compound & space group & functional & E$_{f}$ [eV/atom] & measured \\
\hline
NiMnZr & #38 & r2SCAN & -0.30 & - \\
Ba$_{2}$H$_{3}$F & #26 & r2SCAN & -1.50 & - \\
FeNiGdBaO$_{5}$ & #99 & r2SCAN+U & -2.50 & - \\
BiPr$_{3}$O$_{6}$ & #148 & r2SCAN & -2.96 & - \\
Zn$_{8}$Au$_{5}$Cu & #82 & r2SCAN & -0.11 & - \\
Ba$_{4}$NS & #12 & r2SCAN+rVV10 & -1.04 & - \\
Al$_{8}$Ir$_{4}$B & #142 & r2SCAN & -0.83 & - \\
InNiCu$_{2}$S$_{4}$ & #121 & r2SCAN & -0.50 & - \\
SrCu2AlSi & Imm2 & r2SCAN & -0.29 & - \\
HfNpCe$_{2}$N$_{6}$ & #14 & r2SCAN & -1.59 & - \\
EuBr$_{3}$·6H$_{2}$O & #13 & r2SCAN+rVV10 & -1.24 & - \\
RhKCs$_{2}$I$_{6}$ & #225 & r2SCAN+rVV10 & -1.15 & - \\
PaRb$_{3}$Te$_{4}$ & #65 & r2SCAN+rVV10 & -1.19 & - \\
W$_{6}$VTa & #123 & r2SCAN & -0.08 & - \\
InZnZr$_{4}$ & #12 & r2SCAN & -0.22 & - \\
NiPtZn2 & I4/mmm & r2SCAN & -0.45 & - \\
SnCrAgSe$_{4}$ & #74 & r2SCAN & -0.55 & - \\
GaIn$_{5}$Ag$_{6}$ & #71 & r2SCAN & 0.03 & - \\
CuBa$_{2}$Se$_{2}$I$_{2}$ & #139 & r2SCAN+rVV10 & -1.65 & - \\
GaNi$_{6}$Fe$_{3}$ & #11 & r2SCAN & -0.15 & - \\
HfCrP & P-62m & r2SCAN & -0.90 & - \\
AuCa$_{2}$Si$_{2}$ & #12 & r2SCAN & -0.69 & - \\
copper(II) fluoride & #12 & r2SCAN & -1.77 & CuF2 (P21/c): formation enthalpy = -539 kJ/mol (298 K) \\
Mg4PtGa3 & Pmm2 & r2SCAN & -0.37 & - \\
Mg$_{9}$YCa$_{2}$ & #166 & r2SCAN & -0.07 & - \\
InTi4Te8 & R3m & r2SCAN+rVV10 & -0.77 & - \\
KCu2IBrCl & P21/m & r2SCAN+rVV10 & -0.94 & - \\
HfSc$_{2}$N$_{3}$ & #164 & r2SCAN & -2.15 & - \\
AlAgTeSe & #9 & r2SCAN+rVV10 & -0.54 & - \\
eta-Zn$_{2}$Ti$_{4}$N & - & r2SCAN & -0.71 & - \\
AlIn$_{2}$Mg$_{5}$ & #139 & r2SCAN & -0.06 & - \\
Mg2MnIrO6 & R3 & r2SCAN+U & -2.04 & - \\